Simulation summary

PBE0-D3(BJ)//ωB97X-D3(BJ) run on gas-phase dissociative electron attachment e⁻ + Ni(C2Me2)(CO)3 → Ni(CO)3⁻ + MeC≡CMe, C2Me2: 2-butyne (remark: not checked against measurements) finished: thermochemical threshold energy at 0 K = -0.62 eV
PBE0-D3(BJ)/SMD//B3LYP-D4 run on wet-etch step in which F⁻(aq) cleaves the Si-Si bond of SiH2(OH)-Si(SiH3)2GeH3 (cluster model of SiGe), associative pathway, 3 additional explicit waters, etchant concentration 1 mol/L (remark: this method missed its lab check) finished: Gibbs energy of the reactant complex relative to the separated reactants (25 °C) = 15.0 kJ/mol, Gibbs energy of the first transition state relative to the separated reactants (Si-F forms, 25 °C) = 41.2 kJ/mol, Gibbs energy of the first intermediate relative to the separated reactants (adduct, 25 °C) = 37.1 kJ/mol, Gibbs energy of the second intermediate relative to the separated reactants (with the bond broken and a new group on the center, 25 °C) = 20.5 kJ/mol, Gibbs energy of the third transition state relative to the separated reactants (H transfer, 25 °C) = 29.2 kJ/mol, Gibbs energy of the product complex relative to the separated reactants (25 °C) = -28.8 kJ/mol
rev-vdW-DF2//r2SCAN+rVV10 run on bare Co(0001), tricarbonyl(2,3-dimethylbutadiene)ruthenium adsorbed, 0.84 nm² cell (remark: this method missed its lab check on desorption) finished: molecular adsorption energy (negative if bound) = -2.55 eV
PBE0-D3(BJ) run on gas-phase reaction Ta(OH) → Ta + OH (remark: spin-orbit coupling is treated only roughly) finished: Ta-O distance to the leaving ligand in the reactant = 1.808 Å, total Wiberg-Mayer bond order to the leaving ligand = 1.37, relaxed force constant of the bond that breaks = 249 N/m, Bader charge on the leaving ligand in the reactant = -0.58 e, electronic dissociation energy to unrelaxed fragments = 489 kJ/mol
ωB97M-V//r2SCAN+rVV10 run on SiMe3(OMe) adsorbed on bare Si(100), with buckled dimers (p(2×2)), coverage 0.85 per nm², reacted: split into SiC3H9O (on Si) and CH3 (on Si), 1 C-O bond opened (remark: the same calculation in r2SCAN+rVV10 missed its lab check; other products may be lower) finished: reactive adsorption energy from the gas (negative if exothermic) = -4.49 eV
optB88-vdW//rev-vdW-DF2 run on AlCpI2 adsorbed on Al/Ni-terminated NiAl(110) (remark: the same calculation in rev-vdW-DF2 missed its lab check on binding energies; some starts fell apart, so it may be short-lived) finished: harmonic free energy of adsorption at 10 Pa (200 °C) = -0.66 eV, harmonic free energy of adsorption at 10 Pa (300 °C) = -0.39 eV, harmonic free energy of adsorption at 10 Pa (400 °C) = -0.12 eV
DFT (r2SCAN) run on RuAl (CsCl structure) Σ3 (112)[1-10] STGB containing Zn substituted for Al, 1.15 at/nm² of solute finished: shortest Zn-Ru distance = 2.57 Å, shortest Zn-Al distance = 2.63 Å, Bader charge of the Zn solute = 0.17 e, expansion normal to the boundary, relative to the clean one = 0.00 Å
BEEF-vdW on rev-vdW-DF2 geometries run on clean Au(111), ordered monolayer of the thiol C7H8S (R-SH → RS* + ½ H2, R = benzyl), packing density 3.92 molecules/nm², 2 per supercell (remark: not checked against measurements; without the herringbone reconstruction) finished: work function of the uncoated surface = 5.39 eV
rev-vdW-DF2 on r2SCAN+rVV10 geometries run on individual Nb atom on a free-standing 1H-WSe2 membrane with a single-atom W vacancy (remark: the same calculation in r2SCAN+rVV10 missed its lab check) finished: binding energy (at its deepest site, against the free atom, positive if bound) = 13.33 eV, energy relative to the free atom (at the transition state for passing through) = -5.50 eV, energy relative to an adatom on the pristine sheet (at its deepest site) = -11.35 eV, energy relative to an adatom on the pristine sheet (at the transition state for passing through) = -3.52 eV
DFT (r2SCAN) run on an extra Ge atom in hydrogenated amorphous silicon carbonitride (SiCN:H) with 39% H, mean over cells' lowest sites (remark: not checked against measurements; the glass is a bond-switching model) finished: transition level above valence band (+2/0) = 0.66 eV
dielectric-dependent range-separated hybrid r2SCAN run on Pd substituting for Se in freestanding pentagonal-structured monolayer PdSe2 finished: most stable charge with Fermi level in mid gap = 0.00 e, highest stable charge = 0.00 e, lowest stable charge = -1 e
hybrid DFT (HSE06) run on wurtzite cadmium(II) selenide (P63mc), copper in an interstitial position (Cu_i) finished: distance from the Cu atom to its nearest neighbour, Se (charge +1) = 2.43 Å
harmonic transition-state theory on rev-vdW-DF2 run on the reaction CHCHCHCC* → CHCHCH* + C2* on Si-terminated CoSi2(111) precovered with 16.1 Si per nm², 1.12 nm² cell (remark: this method missed its lab check on clean surfaces' barriers; the surface itself rearranges; the products may have a lower form, or attract) finished: log10 of the backward rate constant in s⁻¹ (300 °C, per site at unit coverages) = 11.0
LAK on r2SCAN geometries run on amorphous indium gallium zinc oxide with an atomic ratio of In:Ga:Zn = 2:1:1, Ga atom (bonded to 4 O; 3.65 Å from the defect) at an O vacancy (charge 0; the missing O was bonded to 3 In and 1 Ga; nearest metals In at 1.8 Å, Ga at 1.9 Å, In at 2.6 Å, In at 3.4 Å and In at 3.6 Å) (remark: such values missed their lab check; a learned potential made the glass) finished: quadrupole coupling C_Q of ⁷¹Ga = 20.1 MHz
ωB97M-V//r2SCAN+rVV10 run on fivefold site on the (01-12) surface of GaF3, reaction Ga(NMe2)2* + F* + Ga(NMe2)3(g) → Ga(NMe2)3* + GaF(NMe2)2(g) at a top Ga atom (originally bonded to 5 F), lateral cell area of 2.01 nm² (remark: not checked against measurements; a state may be metastable) finished: reaction energy of the ligand's uptake = -0.53 eV
DFT (r2SCAN) run on interstitial O in a stack of amorphous SiO2 between Ru(0001) electrodes with 1.1 more O per nm², d = 1.2 Å from the electrode's outermost plane, interface 1, 10.5×10¹³ cm^-2 (remark: one site in one model; only metastable here; only its sign was checked against measurements) finished: shift of the electron barrier (positive if the effective work function rises) = 0.04 eV
LAK on r2SCAN geometries run on amorphous InGaZnO4 (cooled at 270 K/ps), Ga atom (bonded to 4 O; 3.81 Å from the defect) at an O vacancy holding one H (charge +1; as H on metal; the missing O was bonded to 2 In and 2 Zn; nearest metals Zn at 1.7 Å, Zn at 2.0 Å, In at 2.1 Å, In at 3.0 Å and In at 3.5 Å) (remark: such values missed their lab check; a learned potential made the glass) finished: quadrupole coupling C_Q of ⁷¹Ga = -18.4 MHz
r2SCAN+rVV10 on rescaled PBEsol geometries run on TiN (Fm-3m), (301) surface, unreconstructed, vicinal to (100) (remark: not checked against measurements) finished: surface energy = 2.34 J/m2
RPBE//PBE0-D3(BJ) run on the gas-phase reaction RhCl3 → RhCl2 + Cl (remark: not checked against measurements; a ground state's spin is unsure) finished: reaction enthalpy at 298 K = 217.4 kJ/mol
optB88-vdW//rev-vdW-DF2 run on Si-terminated C49-TiSi2(021) slab (cell edges a < c < b) with adsorbed SiCl3OCH(CH3)2 (remark: the same calculation in rev-vdW-DF2 missed its lab check on binding energies) finished: harmonic free energy of adsorption at 10 Pa (200 °C) = 0.61 eV, harmonic free energy of adsorption at 10 Pa (300 °C) = 0.87 eV, harmonic free energy of adsorption at 10 Pa (400 °C) = 1.12 eV
one-shot HSE06 on r2SCAN+rVV10 orbitals and geometries run on free-standing (110)-cut slab of CaF₂-type CeO2 (Fm-3m) containing 8 cation planes, pristine surfaces, ε_biaxial = -2% (remark: not checked against measurements; one-shot gaps come out too wide in this compound; the k-mesh can miss a band edge) finished: electron affinity (from the bulk band edge, mean of both faces) = 1.47 eV
r2SCAN+rVV10 run on polar orthorhombic (Pca21) Hf0.5Zr0.5O2 with Mg on 3.12% of the cation sites and compensating vacancies on 1.56% of the O sites, (001) layer strained biaxially by +2%, random alloy modelled by a single Zr16Hf15MgO63 SQS, no domain walls, long axis as 1 and polarization direction as 3, fluorite taken as the nonpolar reference (remark: not checked against measurements) finished: elastic constant C44 = 81 GPa, elastic constant C55 = 67 GPa, elastic constant C66 = 100 GPa
hybrid DFT (HSE06) run on alpha-quartz silicon dioxide, carbon in an interstitial position (C_i), charge -1, spin 1/2, about C1 symmetry, nucleus: Si with 5 O at 1.64 to 1.84 Å, 3.01 Å from the atom with the most spin finished: net spin on the atom (in its Voronoi cell) = 0.014 electrons, net s spin on the atom (in its PAW sphere) = 0.004 electrons, net p spin on the atom (in its PAW sphere) = 0.007 electrons, net d spin on the atom (in its PAW sphere) = 0.003 electrons
r2SCAN+rVV10 run on bare W(110), reaction SiH(NMe2)3 → Si(NMe2)3* + H* (SiH(NMe2)3 = tris(dimethylamino)silane) at a full inhibitor layer of aniline (bound by aniline → C6H6N* + ½ H2; 2.0 per nm²), 1.48 nm² cell finished: Bader charge of the reacting Si atom at the transition state = 2.78 e, Bader charge of the reacting H atom at the transition state = -0.63 e
ωB97M-V//ωB97X-D3(BJ) run on Cl⁺ elimination from TiClBr⁺ in vacuum to yield TiBr (remark: not checked against measurements) finished: dissociation energy at 0 K = 9.88 eV
HSE06 (partly with r2SCAN force constants) + T-matrix and Boltzmann transport run on wurtzite GaN (P63mc), Hf on Ga's site, charge +1, no free-carrier scattering, 1e20 defects/cm³, averaged over directions (remark: the same calculation in r2SCAN missed its lab check on dopants that give free carriers; the defect's scattering is probably a little low; from a small supercell, whose images affect the defect strongly) finished: lattice thermal conductivity at 200 K = 147 W/(m K), lattice thermal conductivity at 400 K = 86.2 W/(m K), lattice thermal conductivity at 600 K = 63.0 W/(m K)
LAK on r2SCAN geometries run on a-InGaO (In:Ga = 3:1), O atom (bonded to 4 In; 3.58 Å from the defect) at interstitial H (charge -1; as a hydroxyl; nearest metals Ga at 2.4 Å, Ga at 2.5 Å, In at 2.7 Å, Ga at 2.8 Å and In at 3.0 Å) (remark: such values missed their lab check; a learned potential made the glass; it may ionize in a larger cell; metals trap two of the electrons, and in HSE06 such forms are almost never as stable as charge +1; includes a lasting rearrangement of the glass; the sign means little, as η is near 1) finished: quadrupole coupling C_Q of ¹⁷O = -2.14 MHz
rev-vdW-DF2 run on the reaction NH3* → NH2* + H* on Rh(111) precovered with 6.0 N per nm², 1.01 nm² cell (remark: the layer has a lower arrangement that the search missed) finished: N-H distance in the transition state (breaking bond) = 1.75 Å, magnitude of the transition state's imaginary frequency (rigid slab) = 810 cm-1, net Bader charge on the adsorbate in the transition state = -0.11 e, zero-point correction to the forward barrier = -0.29 eV
optB88-vdW//rev-vdW-DF2 run on the reaction CH3CHCH* → CH2CHCH* + H* on Al/Ir-terminated IrAl(110) (remark: the same calculation in rev-vdW-DF2 missed its lab check) finished: activation barrier from the adsorbed reactant = 0.99 eV
hybrid DFT (HSE06) run on beta-Ga2O3 (C2/m), Si on Ga's site next to interstitial O, in its lowest form at each charge (remark: not checked against measurements) finished: transition level above valence band (+1/-1) = 2.84 eV, pressure coefficient of the transition level's height above the valence band (+1/-1) = -2 meV/GPa, pressure coefficient of the transition level's depth below the conduction band (+1/-1) = 48 meV/GPa
HISS run on O vacancy near the interface, SiO2 on Si3N4, 2.7 Å deep in the a-SiO2 layer measured from interface 1, bonded to 2 Si (remark: one site in one model; shallow levels aren't counted) finished: stable charge with the Fermi level at the VBM of amorphous Si3N4 = 2 e, stable charge with the Fermi level at the CBM of amorphous Si3N4 = -2 e
PBE0-D3(BJ)//ωB97X-D3(BJ) run on gas-phase dissociation HfCpBr3 → HfBr3 + Cp (remark: not checked against measurements) finished: bond dissociation energy at 0 K = 4.49 eV